Simulation summary

CaFe2(CO3)4 (P-1, #2) | DFT-r2SCAN | bulk modulus B 66 GPa
Fe3Co2Rh3 (Cmmm, #65) | DFT-r2SCAN | cell volume per atom 12.8 Å³/atom
Mn2MoAl (Fm-3m, #225) | DFT-r2SCAN | largest site-resolved magnetic moment 3.40 μ_B | Js 1.07 T | magnitude of the spin polarisation of the Fermi-level density of states 16 % | energy of the lowest non-ferromagnetic order relative to the ferromagnetic state 110 meV per magnetic atom
BaNiInO4 (P-1, #2) | r²SCAN+U | largest site-resolved magnetic moment 1.06 μ_B | Js 0.00 T | energy of the lowest non-ferromagnetic order relative to the ferromagnetic state -6 meV per magnetic atom
La7V8O24 (P1, #1) | DFT-r2SCAN | shear modulus μ 83 GPa | Young's modulus of elasticity 217 GPa
Sm2MoMn3Ge4 (Pm, #6), (1 0 0)-oriented surface | DFT-r2SCAN | surface energy σ 0.95 J/m2
Ba3Cu2Ga (P-3m1, #164) | DFT-r2SCAN | formation energy per atom -0.18 eV per atom
Sr3AuPO2 (P3m1, #156) | DFT-r2SCAN | density 5.73 g cm⁻³ | E_compound − E_competing phases 83 meV per atom | E_coh per atom 4.62 eV per atom | density of states at the Fermi energy 0.05 per eV per atom